Relaxed structures from a DFT study of these cases:
- a Si vacancy with added 4 H near the interface of Si3N4 on Si(001)
- a Si vacancy near the interface of Si3N4 on Si(001)

They can include metastable forms and reference structures, such as a clean host or a free molecule. Learned potentials proposed many of the starting structures, and made any amorphous part.

A periodic cell (H22N72Si162, charge +4), relaxed in r2SCAN:
256
Lattice="11.5491 0 0 0 11.5491 0 0.5542 0.4135 28.1478" pbc="T T T"
N 6.833 3.539 0.028
N 11.388 5.049 0.102
Si 6.565 8.961 0.052
N 6.557 10.649 0.134
H 0.045 6.03 0.26
N 4.015 3.984 0.438
N 4.144 0.233 0.555
Si 9.72 0.435 0.803
Si 9.751 8.455 0.922
Si 9.918 4.543 0.985
Si 2.464 3.493 1.133
Si 5.61 3.814 1.211
Si 2.536 11.539 1.224
Si 2.808 7.729 1.345
Si 5.627 11.421 1.411
Si 5.211 7.835 1.557
Si 9.959 2.349 2.254
Si 2.115 5.673 2.378
Si 9.763 6.378 2.402
Si 5.872 5.805 2.534
Si 9.645 10.159 2.498
Si 5.972 1.925 2.585
Si 2.155 9.643 2.587
Si 2.263 1.825 2.705
Si 5.709 9.676 2.943
Si 8.022 2.129 3.748
Si 0.171 6.01 3.737
Si 0.203 2.112 3.815
Si 7.869 6.017 3.8
Si 0.096 9.843 3.796
Si 3.96 5.745 3.918
Si 7.823 9.809 3.964
Si 4.137 1.904 4.07
Si 3.831 9.71 4.236
Si 0.158 0.188 5.233
Si 7.924 4.04 5.16
Si 0.167 4.065 5.168
Si 0.149 7.886 5.192
Si 7.893 0.232 5.252
Si 4.035 3.898 5.335
Si 7.84 7.85 5.284
Si 3.942 7.668 5.354
Si 3.996 0.092 5.516
Si 9.803 0.119 6.639
Si 2.062 3.964 6.612
Si 6.013 3.971 6.6
Si 9.817 3.976 6.582
Si 5.921 7.778 6.648
Si 9.791 7.794 6.607
Si 2.012 0.143 6.723
Si 6.005 0.129 6.707
Si 2.013 7.785 6.655
Si 2.041 2.085 8.038
Si 5.96 2.083 8.018
Si 9.799 2.061 8
Si 2.047 5.868 8.01
Si 5.952 5.863 8.018
Si 9.793 5.875 8.002
Si 2.061 9.713 8.015
Si 5.953 9.706 8.011
Si 9.792 9.712 8.002
Si 7.871 2.042 9.382
Si 11.704 2.047 9.413
Si 4.01 2.058 9.36
Si 7.874 5.831 9.39
Si 11.707 5.833 9.392
Si 3.996 5.859 9.352
Si 4.011 9.694 9.352
Si 7.862 9.666 9.381
Si 11.713 9.666 9.391
Si 4.004 7.767 10.747
Si 4.004 11.636 10.671
Si 7.811 11.631 10.689
Si 11.737 11.623 10.702
Si 7.871 3.932 10.809
Si 3.99 3.967 10.758
Si 11.727 3.96 10.809
Si 7.838 7.744 10.769
Si 11.732 7.74 10.782
Si 9.771 11.626 11.964
Si 5.899 3.903 12.142
Si 9.783 7.717 12.099
Si 2.127 11.599 12.07
Si 5.883 11.571 12.082
Si 2.111 3.944 12.195
Si 9.822 3.95 12.174
Si 2.117 7.715 12.17
Si 5.903 7.683 12.153
Si 9.77 9.73 13.301
Si 5.808 1.934 13.448
Si 9.817 1.934 13.383
Si 2.126 1.95 13.464
Si 5.902 9.628 13.47
Si 2.09 9.697 13.476
Si 5.898 5.769 13.601
Si 9.808 5.88 13.58
Si 2.177 5.838 13.663
Si 7.832 1.931 14.589
Si 7.91 9.662 14.703
Si 11.628 10 14.652
Si 11.745 1.958 14.766
Si 7.849 5.774 14.941
Si 4.005 9.544 14.914
Si 3.938 1.879 14.971
Si 11.756 6.017 14.96
Si 4.084 5.657 15.183
Si 11.631 3.915 16.038
Si 7.83 11.624 15.969
Si 7.807 3.688 16.094
Si 11.745 8.193 16.089
Si 7.974 7.805 16.155
Si 3.963 11.439 16.305
Si 4.372 7.668 16.469
H 2.399 8.691 16.521
Si 3.947 3.598 16.631
Si 11.814 0.756 16.804
N 1.579 8.908 17.126
Si 9.745 3.245 17.308
Si 1.841 10.749 17.304
Si 9.56 0.736 17.403
Si 9.852 8.278 17.387
H 9.702 9.792 17.438
Si 6.04 11.567 17.489
Si 6.282 8.387 17.604
Si 6.143 3.135 17.674
Si 1.661 3.393 17.668
H 1.018 6.747 17.808
N 3.634 7.501 18.094
N 0.977 1.79 18.242
N 6.183 10.017 18.299
N 6.284 1.463 18.492
Si 1.98 7.618 18.544
N 9.78 4.116 18.869
N 6.645 4.268 18.946
N 1.314 4.581 18.915
N 6.171 7.304 18.962
H 6.821 10.039 19.1
N 4.091 5.145 19.377
Si 4.599 6.804 19.369
H 6.995 6.926 19.406
H 3.393 9.442 19.471
Si 9.782 11.198 19.464
Si 1.373 10.417 19.557
Si 8.214 4.079 19.679
Si 11.31 4.389 19.739
Si 9.748 8.612 19.671
N 11.24 9.832 19.825
Si 0.498 1.55 19.892
N 2.494 9.164 19.868
Si 2.462 5.194 20.068
N 1.834 6.83 20.143
Si 6.436 1.696 20.23
Si 5.366 4.296 20.177
N 8.764 10.019 20.169
N 10.542 0.829 20.4
N 7.851 2.617 20.622
N 11.927 3.018 20.617
N 5.11 2.715 20.688
H 9.916 1.56 20.758
H 11.152 9.928 20.845
H 4.134 10.711 20.846
N 1.455 11.684 20.861
N 9.167 7.729 21.018
N 8.373 5.053 21.11
N 4.249 7.259 21.089
H 6.041 8.673 21.134
Si 2.694 7.943 21.161
N 10.984 5.202 21.271
H 0.615 11.489 21.421
N 6.043 0.618 21.545
N 2.907 4.673 21.7
N 5.711 5.113 21.666
H 6.532 5.705 21.703
Si 9.562 6.159 21.719
Si 8.288 9.198 21.669
N 6.576 9.273 21.761
N 4.005 10.592 21.851
Si 8.283 3.593 22.011
Si 11.22 3.592 22.038
Si 4.932 1.872 22.176
Si 4.245 5.828 22.166
N 3.186 1.757 22.296
Si 5.724 10.653 22.34
Si 2.736 11.673 22.305
N 9.787 2.822 22.392
Si 2.482 3.304 22.731
N 2.276 8.305 22.738
H 11.459 8.998 22.668
H 10.874 0.435 22.872
N 11.217 8.047 22.934
N 0.821 3.126 23.167
N 8.934 9.554 23.256
N 9.301 6.416 23.448
N 7.974 3.828 23.718
Si 1.097 7.522 23.694
N 5.442 2.079 23.828
N 2.106 10.979 23.753
N 10.878 11.566 23.801
N 8.232 0.989 23.873
Si 9.107 2.463 23.93
N 4.189 6.09 23.873
Si 9.79 8.085 23.851
N 1.365 5.9 23.985
N 6.068 10.882 24.027
Si 2.65 9.335 24.112
H 4.398 7.963 24.157
Si 9.212 11.112 24.203
N 3.106 3.656 24.268
Si 6.598 0.938 24.476
Si 8.369 5.339 24.506
H 0.584 5.446 24.461
N 4.276 8.918 24.498
Si 2.808 5.317 24.709
Si 12.007 2.844 24.806
Si 0.795 11.633 24.764
N 7.034 6.342 24.874
Si 4.441 2.875 25.04
Si 5.463 5.732 24.987
N 10.307 2.573 25.059
N 1.404 8.525 25.09
Si 5.52 9.798 25.261
N 1.299 1.571 25.503
N 10.115 8.43 25.536
N 5.205 4.225 25.75
N 11.952 4.195 25.85
N 8.814 10.861 25.869
N 9.093 4.898 26.029
N 11.931 10.743 26.102
N 6.578 1.046 26.211
Si 10.328 3.78 26.247
Si 11.707 9.061 26.171
N 3.917 1.795 26.286
N 6.977 8.868 26.273
Si 6.759 7.112 26.443
Si 8.825 9.244 26.355
N 2.79 5.414 26.45
N 5.162 6.602 26.539
N 4.706 10.613 26.484
Si 2.301 1.772 26.93
Si 5.015 0.671 26.979
Si 4.42 5.134 27.048
H 3.984 10.088 26.961
Si 8 0.41 27.052
Si 1.408 4.639 27.14
H 10.33 3.288 27.628
Si 8.555 5.093 27.696
N 7.766 6.595 27.691
Si 12.011 11.08 27.794
N 9.051 1.341 27.914
N 2.045 3.237 27.911
N 11.63 9.242 27.954
N 2.031 11.927 27.973
H 7.725 2.985 28.121
H 8.355 7.317 28.096
H 2.978 8.304 28.059
N 8.852 9.008 28.057

A periodic cell (H22N72Si162, charge +3, net moment 1 μB), relaxed in r2SCAN:
256
Lattice="11.5491 0 0 0 11.5491 0 0.5542 0.4135 28.1478" pbc="T T T"
N 6.819 3.543 0.028
N 11.372 5.057 0.108
Si 6.557 8.964 0.052
N 6.547 10.652 0.136
H 0.034 6.034 0.277
N 4.002 3.983 0.445
N 4.131 0.235 0.558
Si 9.708 0.443 0.807
Si 9.74 8.459 0.921
Si 9.9 4.547 0.987
Si 2.45 3.496 1.141
Si 5.599 3.812 1.214
Si 2.523 11.54 1.226
Si 2.798 7.723 1.343
Si 5.614 11.421 1.413
Si 5.202 7.83 1.554
Si 9.944 2.347 2.258
Si 2.101 5.668 2.379
Si 9.75 6.375 2.406
Si 5.861 5.8 2.534
Si 9.634 10.156 2.499
Si 5.959 1.919 2.585
Si 2.142 9.637 2.582
Si 2.246 1.82 2.704
Si 5.695 9.671 2.939
Si 0.156 6.005 3.739
Si 0.187 2.106 3.817
Si 8.006 2.123 3.75
Si 7.855 6.009 3.802
Si 0.085 9.837 3.797
Si 3.946 5.735 3.917
Si 7.809 9.806 3.963
Si 4.119 1.895 4.068
Si 3.816 9.703 4.233
Si 0.147 0.176 5.234
Si 7.909 4.029 5.161
Si 0.155 4.053 5.168
Si 0.139 7.876 5.192
Si 7.879 0.221 5.254
Si 4.02 3.881 5.33
Si 3.929 7.659 5.345
Si 7.83 7.843 5.278
Si 3.984 11.628 5.515
Si 9.79 0.109 6.642
Si 2.049 3.956 6.611
Si 5.992 3.959 6.595
Si 9.801 3.97 6.582
Si 5.906 7.774 6.637
Si 9.778 7.787 6.605
Si 1.999 0.133 6.725
Si 5.991 0.118 6.711
Si 2.003 7.779 6.652
Si 9.787 2.05 8
Si 2.03 2.071 8.038
Si 5.949 2.07 8.02
Si 2.04 5.855 8.004
Si 5.936 5.852 7.996
Si 9.782 5.863 7.997
Si 2.054 9.696 8.017
Si 5.946 9.688 8.012
Si 9.782 9.698 8.004
Si 3.99 5.859 9.342
Si 3.996 2.046 9.362
Si 7.858 2.031 9.385
Si 11.691 2.041 9.415
Si 7.844 5.826 9.367
Si 11.698 5.832 9.386
Si 7.85 9.647 9.387
Si 11.703 9.65 9.394
Si 4.002 9.678 9.357
Si 3.991 3.964 10.742
Si 3.999 11.617 10.674
Si 7.803 11.613 10.693
Si 11.726 11.606 10.698
Si 7.852 3.936 10.789
Si 11.722 3.955 10.8
Si 3.998 7.747 10.754
Si 7.828 7.71 10.766
Si 11.72 7.719 10.787
Si 9.762 11.609 11.967
Si 5.888 3.898 12.136
Si 9.799 3.971 12.14
Si 9.763 7.677 12.103
Si 2.115 11.591 12.068
Si 5.871 11.564 12.091
Si 2.119 3.956 12.176
Si 2.108 7.706 12.183
Si 5.898 7.676 12.164
Si 9.796 1.957 13.325
Si 9.697 9.68 13.28
Si 2.14 1.961 13.425
Si 5.805 1.934 13.45
Si 5.882 9.623 13.486
Si 2.087 9.681 13.471
Si 5.915 5.756 13.603
Si 9.825 5.844 13.616
Si 2.181 5.818 13.675
Si 7.835 1.916 14.577
Si 11.57 9.742 14.619
Si 11.73 1.966 14.662
Si 7.877 9.644 14.737
Si 3.981 9.565 14.936
Si 3.93 1.894 14.971
Si 7.856 5.74 14.958
Si 11.785 5.892 15.026
Si 4.104 5.685 15.177
Si 7.81 11.63 15.984
Si 11.507 11.63 16.015
Si 7.869 3.648 16.107
Si 11.716 3.762 16.137
Si 7.973 7.766 16.169
Si 11.747 8.038 16.199
Si 3.913 11.465 16.33
Si 4.364 7.696 16.483
H 2.383 8.757 16.54
Si 4.007 3.645 16.609
N 1.559 8.939 17.147
Si 9.799 3.142 17.334
H 9.659 9.708 17.34
Si 1.728 10.822 17.296
Si 9.64 0.637 17.353
Si 9.825 8.21 17.447
Si 6.019 11.584 17.493
Si 6.286 8.399 17.61
Si 6.177 3.145 17.673
Si 1.829 3.434 17.766
H 0.999 6.806 17.846
N 3.623 7.52 18.101
N 6.206 10.034 18.298
H 2.455 1.252 18.471
N 6.279 1.478 18.5
Si 1.978 7.689 18.571
N 1.699 1.892 18.686
N 9.79 4.075 18.877
N 6.647 4.286 18.947
N 1.302 4.65 18.921
N 6.161 7.326 18.976
H 6.913 10.076 19.043
N 4.078 5.172 19.394
Si 4.589 6.832 19.381
H 6.987 6.971 19.437
H 3.362 9.527 19.465
Si 9.972 11.127 19.451
Si 1.27 10.395 19.566
Si 8.22 4.094 19.678
Si 11.311 4.41 19.747
Si 9.856 8.678 19.726
N 11.234 9.819 19.662
N 2.476 9.198 19.85
Si 0.702 1.562 20.067
Si 2.446 5.243 20.093
Si 6.437 1.716 20.237
Si 5.364 4.321 20.178
N 1.828 6.878 20.165
N 8.808 10.077 20.167
N 10.662 0.893 20.272
H 9.982 1.638 20.43
N 7.851 2.636 20.626
N 11.934 3.068 20.648
N 5.109 2.741 20.695
H 4.119 10.715 20.869
N 9.19 7.773 21.033
H 6.101 8.762 21.048
N 1.451 11.635 20.956
N 8.372 5.079 21.103
N 4.242 7.289 21.102
Si 2.694 7.991 21.169
N 10.973 5.237 21.272
N 6.03 0.641 21.549
H 0.609 11.353 21.476
Si 8.322 9.255 21.645
N 2.899 4.7 21.715
N 5.707 5.142 21.667
H 6.526 5.736 21.703
Si 9.556 6.2 21.72
N 6.604 9.309 21.744
N 4.011 10.595 21.877
Si 8.279 3.621 22.01
Si 11.203 3.633 22.051
Si 4.918 1.889 22.175
Si 4.24 5.854 22.172
N 3.169 1.768 22.292
Si 5.736 10.668 22.338
Si 2.737 11.67 22.341
N 9.778 2.857 22.405
H 11.416 8.904 22.462
Si 2.468 3.324 22.736
N 2.27 8.338 22.749
H 10.877 0.45 22.874
N 11.208 8.028 22.928
N 0.807 3.154 23.18
N 8.935 9.584 23.261
N 9.275 6.436 23.453
N 7.952 3.847 23.719
Si 1.088 7.546 23.693
N 5.425 2.084 23.833
Si 9.78 8.109 23.838
N 2.12 10.996 23.8
N 10.875 11.599 23.811
N 8.224 1.007 23.88
Si 9.092 2.486 23.932
N 4.18 6.103 23.883
N 1.361 5.923 23.995
N 6.069 10.889 24.03
Si 2.646 9.348 24.137
H 4.397 7.974 24.159
Si 9.211 11.13 24.203
N 3.096 3.668 24.274
Si 6.59 0.948 24.478
Si 8.353 5.358 24.505
H 0.573 5.469 24.456
N 4.271 8.921 24.518
Si 2.797 5.33 24.716
Si 11.988 2.858 24.813
Si 0.786 11.648 24.775
N 7.017 6.355 24.885
Si 4.428 2.884 25.044
Si 5.451 5.741 24.997
N 10.289 2.591 25.067
N 1.395 8.535 25.101
Si 5.518 9.808 25.263
N 1.282 1.588 25.515
N 10.108 8.441 25.532
N 5.193 4.232 25.758
N 11.938 4.21 25.858
N 8.805 10.873 25.871
N 9.077 4.915 26.032
N 11.911 10.755 26.109
N 6.566 1.056 26.215
Si 11.693 9.072 26.172
N 3.903 1.805 26.293
Si 10.313 3.799 26.25
N 6.968 8.877 26.277
Si 8.818 9.254 26.35
N 2.779 5.42 26.459
Si 6.746 7.121 26.451
N 4.7 10.623 26.484
N 5.15 6.607 26.553
Si 2.287 1.782 26.937
Si 5.003 0.68 26.981
H 3.98 10.095 26.961
Si 7.989 0.416 27.053
Si 1.395 4.649 27.146
Si 4.409 5.138 27.057
H 10.31 3.298 27.629
Si 8.54 5.1 27.698
N 7.75 6.603 27.702
Si 11.997 11.086 27.8
N 9.034 1.346 27.923
N 2.029 3.245 27.918
N 11.62 9.247 27.957
N 2.017 11.933 27.975
H 7.715 2.99 28.12
H 8.349 7.322 28.096
H 2.968 8.297 28.058
N 8.844 9.013 28.053

A periodic cell (H22N72Si162, charge +3, net moment 1 μB), relaxed in r2SCAN:
256
Lattice="11.5491 0 0 0 11.5491 0 0.5542 0.4135 28.1478" pbc="T T T"
N 6.821 3.531 0.021
N 11.369 5.056 0.085
Si 6.563 8.955 0.07
N 6.543 10.641 0.129
H 0.054 6.023 0.28
N 4.01 3.988 0.439
N 4.136 0.229 0.552
Si 9.71 0.451 0.808
Si 9.747 8.451 0.941
Si 9.909 4.544 0.992
Si 2.457 3.5 1.142
Si 5.607 3.809 1.212
Si 2.528 11.534 1.23
Si 2.804 7.72 1.344
Si 5.618 11.419 1.415
Si 5.205 7.822 1.562
Si 9.961 2.352 2.237
Si 2.107 5.664 2.373
Si 9.762 6.371 2.393
Si 5.874 5.794 2.534
Si 9.642 10.172 2.48
Si 5.967 1.917 2.579
Si 2.153 9.637 2.579
Si 2.255 1.818 2.695
Si 5.705 9.672 2.938
Si 8.019 2.129 3.736
Si 0.165 6.015 3.74
Si 0.193 2.115 3.81
Si 7.868 6.014 3.8
Si 0.094 9.844 3.793
Si 3.954 5.74 3.913
Si 7.825 9.806 3.957
Si 4.127 1.902 4.063
Si 3.829 9.699 4.234
Si 7.925 4.032 5.15
Si 0.159 0.183 5.22
Si 7.889 0.226 5.239
Si 0.168 4.058 5.156
Si 0.151 7.882 5.182
Si 4.034 3.888 5.324
Si 3.937 7.662 5.346
Si 7.841 7.846 5.272
Si 3.993 0.087 5.504
Si 9.801 0.12 6.63
Si 2.059 3.968 6.602
Si 6.008 3.971 6.588
Si 9.814 3.979 6.575
Si 5.919 7.777 6.639
Si 9.791 7.794 6.601
Si 2.009 0.145 6.715
Si 6.001 0.132 6.698
Si 2.012 7.784 6.652
Si 2.043 2.084 8.029
Si 5.963 2.084 8.011
Si 9.801 2.059 7.991
Si 2.05 5.862 8.003
Si 5.958 5.857 8.005
Si 9.797 5.87 7.993
Si 2.062 9.708 8.006
Si 5.953 9.704 7.999
Si 9.792 9.708 7.993
Si 4.001 5.86 9.342
Si 4.01 9.7 9.345
Si 7.87 2.047 9.377
Si 4.009 2.065 9.354
Si 11.705 2.054 9.408
Si 7.872 5.832 9.381
Si 11.71 5.836 9.387
Si 7.858 9.67 9.374
Si 11.714 9.671 9.385
Si 4.016 7.766 10.733
Si 4.011 11.64 10.665
Si 7.816 11.633 10.686
Si 11.74 11.623 10.696
Si 7.877 3.935 10.808
Si 3.996 3.971 10.755
Si 11.73 3.961 10.808
Si 7.84 7.74 10.758
Si 11.735 7.737 10.774
Si 9.775 11.642 11.962
Si 5.901 3.909 12.141
Si 9.781 7.718 12.089
Si 2.13 11.617 12.063
Si 5.884 11.58 12.079
Si 2.115 3.951 12.192
Si 9.826 3.957 12.174
Si 2.126 7.715 12.156
Si 5.907 7.69 12.15
Si 9.749 9.733 13.286
Si 5.812 1.939 13.449
Si 9.818 1.94 13.389
Si 2.139 9.697 13.447
Si 2.13 1.958 13.468
Si 5.908 9.635 13.469
Si 5.903 5.775 13.601
Si 9.808 5.886 13.582
Si 2.187 5.841 13.66
Si 7.832 1.938 14.592
Si 11.651 9.856 14.579
Si 7.91 9.669 14.712
Si 11.743 1.972 14.768
Si 7.852 5.78 14.943
Si 4.017 9.552 14.923
Si 3.941 1.888 14.973
Si 11.762 6.008 14.954
Si 4.088 5.665 15.184
Si 11.632 3.918 16.047
Si 7.825 11.633 15.974
Si 7.806 3.695 16.099
Si 11.755 8.147 16.125
Si 7.972 7.811 16.16
Si 3.959 11.449 16.312
Si 4.375 7.672 16.474
H 2.402 8.703 16.526
Si 3.953 3.606 16.633
Si 11.808 0.792 16.834
N 1.58 8.914 17.131
Si 9.742 3.255 17.311
Si 1.828 10.755 17.305
Si 9.549 0.745 17.415
Si 9.849 8.288 17.391
H 9.728 9.804 17.429
Si 6.035 11.572 17.494
Si 6.282 8.393 17.611
Si 6.143 3.141 17.677
Si 1.67 3.41 17.669
H 1.016 6.763 17.82
N 3.635 7.505 18.101
N 0.982 1.799 18.245
N 6.179 10.023 18.307
N 6.282 1.468 18.496
Si 1.986 7.631 18.558
N 9.78 4.123 18.874
N 1.315 4.59 18.921
N 6.645 4.274 18.951
N 6.171 7.31 18.97
H 6.821 10.047 19.105
N 4.091 5.15 19.382
Si 4.6 6.808 19.377
H 6.995 6.935 19.416
H 3.39 9.451 19.479
Si 9.777 11.203 19.472
Si 1.367 10.42 19.56
Si 8.214 4.083 19.684
Si 11.31 4.394 19.743
Si 9.747 8.616 19.677
N 11.24 9.831 19.834
Si 0.5 1.552 19.898
N 2.49 9.166 19.869
Si 2.464 5.199 20.075
Si 6.434 1.698 20.233
Si 5.367 4.3 20.182
N 1.835 6.835 20.152
N 8.763 10.021 20.175
N 10.544 0.833 20.403
N 7.851 2.618 20.622
N 11.927 3.022 20.615
N 5.111 2.72 20.693
H 9.924 1.562 20.777
H 4.141 10.736 20.844
H 11.153 9.927 20.854
N 1.455 11.688 20.862
N 9.165 7.728 21.019
N 8.374 5.053 21.115
N 4.248 7.263 21.095
H 6.043 8.68 21.126
Si 2.694 7.948 21.171
N 10.985 5.203 21.275
H 0.617 11.493 21.424
N 6.041 0.619 21.545
N 2.909 4.673 21.702
N 5.711 5.119 21.668
H 6.535 5.705 21.713
Si 9.562 6.16 21.726
Si 8.287 9.197 21.677
N 6.575 9.273 21.76
N 4.005 10.594 21.846
Si 8.285 3.591 22.013
Si 11.222 3.591 22.04
Si 4.933 1.873 22.182
Si 4.245 5.83 22.173
N 3.187 1.757 22.295
Si 5.723 10.653 22.344
Si 2.739 11.673 22.314
N 9.788 2.817 22.388
Si 2.484 3.304 22.735
N 2.273 8.309 22.744
H 11.456 9.002 22.684
H 10.87 0.439 22.877
N 11.216 8.047 22.94
N 0.823 3.123 23.164
N 8.933 9.55 23.258
N 9.301 6.414 23.452
N 7.977 3.823 23.716
Si 1.095 7.524 23.703
N 5.442 2.078 23.83
N 2.106 10.978 23.756
N 10.877 11.56 23.801
N 8.232 0.986 23.872
Si 9.109 2.458 23.932
N 4.188 6.09 23.876
Si 9.789 8.082 23.86
N 1.365 5.9 23.984
N 6.068 10.88 24.028
Si 2.65 9.335 24.125
H 4.398 7.961 24.154
Si 9.21 11.109 24.212
N 3.107 3.656 24.269
Si 6.597 0.935 24.483
Si 8.369 5.332 24.515
H 0.588 5.446 24.469
N 4.279 8.916 24.492
Si 2.806 5.317 24.715
Si 12.01 2.844 24.806
Si 0.792 11.633 24.77
N 7.033 6.335 24.873
Si 4.439 2.872 25.048
Si 5.462 5.729 24.992
N 10.313 2.571 25.052
N 1.403 8.526 25.097
Si 5.524 9.791 25.267
N 1.3 1.571 25.501
N 10.113 8.43 25.54
N 5.2 4.224 25.752
N 11.955 4.198 25.84
N 8.806 10.856 25.87
N 9.093 4.885 26.029
N 11.925 10.743 26.104
N 6.571 1.042 26.211
Si 11.703 9.062 26.185
N 3.912 1.791 26.285
Si 10.333 3.772 26.251
N 6.972 8.863 26.265
Si 6.759 7.11 26.445
Si 8.819 9.24 26.363
N 2.787 5.417 26.451
N 5.16 6.601 26.535
N 4.695 10.612 26.473
Si 2.297 1.771 26.939
Si 5.008 0.666 26.984
H 3.996 10.077 26.975
Si 7.992 0.407 27.061
Si 1.402 4.641 27.142
Si 4.416 5.136 27.055
H 10.359 3.262 27.619
Si 8.554 5.08 27.702
N 7.77 6.587 27.683
Si 11.999 11.088 27.802
N 9.04 1.347 27.905
N 2.041 3.24 27.908
N 11.622 9.245 27.958
N 2.027 11.923 27.97
H 7.726 2.98 28.131
H 8.353 7.307 28.098
H 2.98 8.297 28.057
N 8.846 9.001 28.06
